DFT results

compound  space group  case  method  enthalpy of formation [eV per atom]
BaCu₂O₄  Fmmm, No. 69  -  HSE06  -1.23
Be₂VN₃  Cmc2₁, No. 36  -  r2SCAN  -1.09
OsAs₂P₂  P2₁/c, No. 14  -  r2SCAN+rVV10  -0.27
ScIrSb  F4̄3m, No. 216  -  r2SCAN  -0.97
ZrNb10N  P4/nmm  -  r2SCAN  -0.31
NaZrSe₂  I4₁/amd, No. 141  -  r2SCAN  -1.43
InGaS₃  Cc, No. 9  nonmagnetic calculation  r2SCAN  -0.80
ScPtP  Pnma  -  r2SCAN  -1.35